First-principles data

formula & symmetry & case & functional & remark & result \\
\hline
an isolated pair of neutral Nb and Tc atoms & - & lowest electronic state found, head-on collision, by centre-of-mass energy & scalar-relativistic r2SCAN & not checked against measurements & minimum interatomic separation R$_{min}$ in a collision at 1000 eV 0.670 Å; minimum interatomic separation R$_{min}$ in a collision at 3000 eV 0.4755 Å \\
N$_2$H$_4$* dissociation to 2 NH$_2$* on the Mo(110) surface covered with 2.7 CH$_2$CHCH$_2$ per nm² & - & 1.12 nm² cell & RPBE//rev-vdW-DF2 & not checked against measurements & reaction energy for separately adsorbed reactants and products -2.91 eV \\
carbon-bridged OSG (SiCOH) with bridging CH$_2$:O = 1:3 (model Si$_{32}$C$_{16}$O$_{48}$H$_{32}$) & - & reaction Si-C + NH3 → Si-NH2 + H-C of one molecule with one Si-C bond, at one 1.88 Å bond picked for a low transition state, with the attacked Si bonded to 1 O and 3 C, and the leaving C to 2 H and 2 Si at angles of 103°, 112° and 120° to the bond & transition-state theory on r2SCAN+rVV10 & not checked against measurements; the glass is a bond-switching model; no tunnelling or back reaction & base-10 logarithm of the ZPE-inclusive rate prefactor in s⁻¹ at 900 °C 13.5 \\
wurtzite gallium nitride & P6$_3$mc & gallium vacancy neighboring a hydrogen interstitial (V$_{Ga}$–H$_{i}$), charge -1, spin 1/2, about C1 symmetry, nucleus: N with 4 Ga at 1.95 to 1.96 Å, 2.98 Å from the atom with the most spin, the higher in isotropic coupling's size of 2 such & HSE06 & - & ¹⁴N isotropic hyperfine coupling constant 4.77 MHz; nitrogen-14 anisotropic hyperfine parameter (A∥ − a)/2 2.22 MHz; ¹⁴N nuclear quadrupole coupling constant 0.08 MHz; ∫(ρ↑ − ρ↓) dV over the atom's Voronoi cell 0.039 electrons; s-projected spin magnetization within the atom's PAW sphere 0.002 electrons; N$_p$↑ − N$_p$↓ in the atom's PAW sphere 0.028 electrons \\
monoclinic HfO2 & P21/c & Sr on Hf's site next to interstitial H, net spin 1 μB at charge -2 and 0 μB at charge -3 & HISS & one charge is never the lowest (negative U); the pair isn't bound at some charges; one vibration describes it poorly; the host also self-traps holes; such barriers missed their lab check, and real ones can be far lower & non-radiative hole-capture barrier by Marcus theory, starting from charge state -3 0.21 eV \\
Ti substituting for one Si atom at a depth of 3.0 Å in Co/Si-terminated CoSi(100) & - & - & rev-vdW-DF2 & this method missed its lab check on pure metals & segregation energy E$_{seg}$ with respect to the same type of site at a depth of 4.4 Å (negative if this site is favoured) -0.02 eV \\
reaction WH$_2$Cl$_3$(g) + e⁻ → WH$_2$Cl$_2$⁺(g) + Cl⁻(g) + e⁻ & - & - & PBE0-D3(BJ)//ωB97X-D3(BJ) & not checked against measurements; a structure keeps a stray imaginary mode & 0 K thermochemical limit for the reaction 8.27 eV \\
rhombohedral vanadium triiodide & R$\bar{3}$ & - & optB88-vdW//rev-vdW-DF2 & not checked against measurements; open d shells are described poorly without a U & formation energy from the elements (from solid V and I₂ gas) -0.87 eV/atom \\
O vacancy near the interface of orthorhombic Hf$_{0.5}$Zr$_{0.5}$O$_2$(100) on amorphous SiO$_2$ & - & 0.6 Å into the amorphous SiO2 from interface 1, total charge +1, reaction: H in the O vacancy → the vacancy + H on a nearby anion & r2SCAN + transition-state theory with a kT/h prefactor & one path at one site in one model; not checked against measurements & log10 k$_f$ (k$_f$ in s⁻¹, ZPE-corrected) at 125 °C -17.4; log10 k$_f$ (k$_f$ in s⁻¹, ZPE-corrected) at 400 °C -4.8; log10 k_−1 (k_−1 in s⁻¹, reverse step, ZPE-corrected) at 125 °C 8.6; log10 k_−1 (k_−1 in s⁻¹, reverse step, ZPE-corrected) at 400 °C 10.6 \\
free-standing ZrO$_2$ slab (parent phase: tetragonal P42/nmc, orientation: (112), cation layers: 3) & - & indexed on a 3.6 × 3.6 × 5.2 Å cell, bare, held to its symmetry & HSE06 on r2SCAN+rVV10 geometries & not checked against measurements & relative energy of the parent bulk polymorph, referenced to bulk monoclinic P21/c 95.3 meV per cation \\
SiH$_4$(ads) on Ni(111) & - & - & detailed balance with unit sticking on optB88-vdW//rev-vdW-DF2 & the same calculation in rev-vdW-DF2 missed its lab check on binding energies; some starts fell apart, so it may be short-lived & log10 k$_{des}$(200 °C) in s⁻¹ -2.6; log10 k$_{des}$(300 °C) in s⁻¹ 0.4; log10 k$_{des}$(400 °C) in s⁻¹ 2.5 \\
AlMe2Cl adsorbed on hydroxylated bixbyite In2O3(111), with 3.4 bridging OH per nm² & - & coverage 0.56 per nm², reacted: split into AlCH3Cl (on O) and CH3 (on O), 1 Al-C bond opened & rev-vdW-DF2//r2SCAN+rVV10 & not checked against measurements; electrons probably enter the slab's conduction band, so it's sensitive to the cell and method; counts from the monomer, though the vapour can be largely dimers; other products may be lower & reactive adsorption energy from the gas (negative if exothermic) -3.09 eV \\
cubic silver (Ag) & Fm$\bar{3}$m & lanthanum replacing silver at the intrinsic stacking fault on the (111) plane & r2SCAN (VASP) & - & ΔV$_{rel}$ at a site remote from the fault plane 19.4 Å3 \\
Al_4 cluster on Ru(0001) with a 1/4 ML (2×2) O overlayer in hcp hollow sites & - & unreacted with the surface & PBEsol & the same calculation in r2SCAN+rVV10 missed its lab check; a larger cell may hold a lower, longer shape; rests on an intact structure that is metastable against reacting with the surface & energy of the heaped or upright form less the flat-lying form 1.09 eV \\
Ge–Ru pair (neutral atoms, isolated) & - & lowest electronic state found, spin-unrestricted & scalar-relativistic MP2 & unlike r2SCAN's & net number of unpaired spins at a separation of 1.5 Å 0.00; net number of unpaired spins at a separation of 1.6 Å 0.00; net number of unpaired spins at a separation of 1.8 Å 0.00 \\
Ti segregated to the coincidence interface between Mo(110) and TiN(001) & - & substituting on the most open Mo site, one solute atom per 0.84 nm², matched at 12:10 surface cells, rotated by 26.2°, TiN strained by -1.9% and -4.1% & r²SCAN & not checked against measurements; an idealized interface, with no sites tried inside the TiN & segregation energy ΔE$_{seg}$ from a bulk Mo substitutional site (negative if bound) 0.00 eV \\
Si(100)-(2×1) with two H per dimer, one on each dimer atom & - & reaction Si-H* + Mo(NMe2)4 → Si-NMe2* + MoH(NMe2)3 (Mo(NMe2)4 = tetrakis(dimethylamido)molybdenum), 1.18 nm² cell, gas at 10 Pa & transition-state theory on HSE06-D3(BJ)//r2SCAN+rVV10 & r2SCAN+rVV10 missed its lab check on sticking probabilities; an electron probably moves on adsorption; from a constrained structure, not a true saddle; with estimated vibrations & log k (base 10, k in s⁻¹) for the surface reaction from the adsorbed state at 250 °C 1.7 \\
charge-compensated Er-doped tetragonal HfO$_2$ (P42/nmc) with Er on 6.25% of cation sites and vacancies on 1.56% of O sites & - & stress-free, one quasi-random Hf30Er2O63 cell & PBEsol & not checked against measurements & minimum pseudocubic lattice parameter 5.061 Å; second-longest pseudocubic lattice parameter 5.068 Å; maximum pseudocubic lattice parameter 5.145 Å \\
cubic boron nitride (BN) & F$\bar{4}$3m & 30° partial dislocation of Shockley type, Burgers vector 1/6⟨112⟩, line along ⟨110⟩, glide plane (111), lowest core structure found, dipole array with cores 12 Å apart & r²SCAN & not checked against measurements & min. ΔV$_{Voronoi}$/V$_{bulk}$, N core -3.4 %; maximum change in atomic Voronoi volume relative to bulk at the N core 14.1 % \\
InGaZnO$_4$ (amorphous, low density, 5.24 g/cm³) & - & O atom (neighbours Ga at 1.82 Å (which has 4 O), In at 2.16 Å (5 O), In at 2.19 Å (6 O); 3.47 Å from the defect) at an O vacancy holding one H (charge +1; as H on metal; the missing O was bonded to 1 In, 1 Ga and 1 Zn; nearest metals In at 2.1 Å, Zn at 2.4 Å, Ga at 3.3 Å, In at 3.5 Å and Zn at 3.7 Å) & LAK ΔSCF on r2SCAN geometries & not checked against measurements; a learned potential made the glass; includes a lasting rearrangement of the glass; without the cell's charged background, about 0.2 eV higher per unit of positive charge & core-electron binding energy shift ΔCEBE of O 1s from the O mean in the defect-free film -0.35 eV \\
gas-phase elimination of an atomic fluorine anion from SbHF$_2$⁻ to leave SbHF & - & - & ωB97M-V//ωB97X-D3(BJ) & not checked against measurements & dissociation energy D_0 2.39 eV \\
Cu & Fm-3m & cleavage through a sheet of Sc on Cu sites in the (111) plane, 4.52 Sc per nm² or 1 per 4 primitive cells of the plane, neutral cell, cut between atomic planes 2.06 Å apart & r2SCAN+rVV10 on r2SCAN geometries & not checked against measurements & relaxed W$_{sep}$ (total for the two surfaces) 3.03 J/m² \\
unpassivated, adsorbate-free Si(001) surface, 2×1 & - & reaction SiHCl3(g) → SiCl3* + H* (dissociative adsorption) at the two atoms of one dimer (bare Ge and bare Ge), 2.36 nm² cell & rev-vdW-DF2//r2SCAN+rVV10 & not checked against measurements & ΔE$_{ads}$ before reaction (negative if bound) -0.45 eV; reaction energy ΔE, separated reactants → product -1.57 eV \\
amorphous indium gallium zinc oxide with an atomic ratio of In:Ga:Zn = 3:1:2 & - & O atom (bonded to 1 In, 2 Ga and 1 Zn at 1.90 to 2.11 Å), defect-free, quenched sample 2 & r2SCAN with semicore states & such values missed their lab check; a learned potential made the glass & ¹⁷O quadrupolar coupling constant C_Q 3.20 MHz \\